First-principles data

Task: estimate the DFT (PBEsol) result for PdNi3Sn4 [Pm] ((100) biaxial strain, ε = +1%) (remark: doubtful).
Answer: energy relative to the unstrained cell 0.955 meV/atom

Task: estimate the MACE-MPA-0 (machine-learned potential) result for Ba3ZrTi2O9 [P4mm] (under uniaxial strain of +3% in the [100] direction).
Answer: energy relative to the unstrained cell 6.943 meV/atom and uniaxial stress, positive in tension 5.307 GPa

Q: What does PET-MAD-S 1.6+D3(BJ) (machine-learned potential) give for In2GaP2As [Imm2] (+1.5% biaxial strain in the (001) plane)?
A: The energy relative to the unstrained cell is 3.007 meV/atom and the mean in-plane stress, positive in tension is 1.296 GPa.

Q: What does PET-OMat-S+D3(BJ) (machine-learned potential) give for Hf3ZrS5Se3 [Cm] ((100) biaxial strain, ε = -0.5%)?
A: The energy relative to the unstrained cell is 0.589 meV/atom and the mean in-plane stress, positive in tension is -0.802 GPa.

Q: What does PET-OMat-S (machine-learned potential) give for MnFe2Pt4Ni5 [Pmm2] (+3% [100] uniaxial strain, lateral dimensions fixed)?
A: The energy relative to the unstrained cell is 5.891 meV/atom and the uniaxial stress, positive in tension is 5.301 GPa.

Q: What does DFT (PBE) give for α-Ta2C [P-3m1] (-2.4% biaxial strain in the (0001) plane) (remark: doubtful: it includes the strain energy of another functional's geometry)?
A: The energy relative to the unstrained cell is 49.77 meV/atom.

Task: estimate the DFT (PBEsol) result for Cd6S2Se3Te [P31m] (+2.4% uniaxial strain along [0001]).
Answer: energy relative to the unstrained cell 2.838 meV/atom and uniaxial stress, positive in tension 1.491 GPa

Task: estimate the PET-OMat-S (machine-learned potential) result for CaGa2 [P63/mmc] (+1% biaxial strain in the (0001) plane).
Answer: energy relative to the unstrained cell 1.551 meV/atom and mean in-plane stress, positive in tension 1.139 GPa

Q: What does MACE-MPA-0 (machine-learned potential) give for monoclinic AgSbS2 [C2/c] (under uniaxial strain of -1.5% in the [001] direction)?
A: The energy relative to the unstrained cell is 0.541 meV/atom and the uniaxial stress, positive in tension is -0.467 GPa.

Task: estimate the GFN1-xTB (tight binding) result for Al2PAs [R3m] ((0001) biaxial strain, ε = +0.5%).
Answer: energy relative to the unstrained cell 0.485 meV/atom and mean in-plane stress, positive in tension 0.717 GPa

Task: estimate the rigid-ion Morse (force field) result for Ni4ZnO5 [Immm] ((001) biaxial strain, ε = +2%).
Answer: energy relative to the unstrained cell 8.481 meV/atom and mean in-plane stress, positive in tension 7.200 GPa

Q: What does DFT (PBEsol) give for SnWO5 [Pm] (-2.4% uniaxial strain along [100])?
A: The energy relative to the unstrained cell is 4.843 meV/atom and the uniaxial stress, positive in tension is -4.352 GPa.

Task: estimate the r2SCAN+rVV10 result for BAs [P6_3/mmc] ((0001) biaxial strain, ε = -1.5%).
Answer: energy relative to the unstrained cell 12.60 meV/atom and mean in-plane stress, positive in tension -7.509 GPa

Task: estimate the PET-MAD-S 1.6+D3(BJ) (machine-learned potential) result for Bi2Sb4Te9 [P-3m1] (-4.5% (0001) biaxial strain, out-of-plane dimension fixed).
Answer: energy relative to the unstrained cell 37.03 meV/atom and mean in-plane stress, positive in tension -4.380 GPa

Q: What does PET-OMat-S (machine-learned potential) give for ZrTi3O8 [C222] (under uniaxial strain of +3% in the [001] direction)?
A: The energy relative to the unstrained cell is 4.967 meV/atom and the uniaxial stress, positive in tension is 4.385 GPa.

Task: estimate the DFT (PBE) result for NaBaZrBiO6 [F-43m] (-1.2% biaxial strain in the (001) plane).
Answer: energy relative to the unstrained cell 4.410 meV/atom and mean in-plane stress, positive in tension -3.921 GPa

Task: estimate the PET-OMat-S (machine-learned potential) result for Ag3CuIn4 [Pmm2] (+0.75% biaxial strain in the (001) plane).
Answer: energy relative to the unstrained cell 0.546 meV/atom and mean in-plane stress, positive in tension 0.564 GPa

Task: estimate the DFT (PBE) result for full-Heusler NbFe2Al ((001) biaxial strain, ε = -1.5%).
Answer: energy relative to the unstrained cell 8.432 meV/atom and mean in-plane stress, positive in tension -6.748 GPa

Q: What does Stillinger-Weber (force field) give for 4H-ZnS ((0001) biaxial strain, ε = +1.5%)?
A: The energy relative to the unstrained cell is 2.568 meV/atom and the mean in-plane stress, positive in tension is 1.381 GPa.

Task: estimate the DFT (PBE) result for MgZnO2 [Pm] (-1% biaxial strain in the (001) plane).
Answer: energy relative to the unstrained cell 2.278 meV/atom and mean in-plane stress, positive in tension -3.501 GPa

Task: estimate the MACE-MPA-0+D3(BJ) (machine-learned potential) result for HfZrO4 [P2_1/m] (shear strain of +1.12% between the [001] and [010] directions).
Answer: energy relative to the unstrained cell 0.301 meV/atom and shear stress 0.699 GPa

Task: estimate the MACE-MPA-0 (machine-learned potential) result for VFe2Co [P4/mmm] (under uniaxial strain of +0.75% in the [100] direction).
Answer: energy relative to the unstrained cell 0.238 meV/atom and uniaxial stress, positive in tension 0.855 GPa

Q: What does SevenNet-0 (machine-learned potential) give for Au (+4.5% (001) biaxial strain, out-of-plane dimension fixed)?
A: The energy relative to the unstrained cell is 52.56 meV/atom and the mean in-plane stress, positive in tension is 9.110 GPa.

Q: What does revPBE give for RbOH [Cmcm] ((001) biaxial strain, ε = +2%) (remark: doubtful: it relaxed to a cell whose proportions differ from the given one's by over 8%)?
A: The energy relative to the unstrained cell is 1.327 meV/atom and the mean in-plane stress, positive in tension is 0.472 GPa.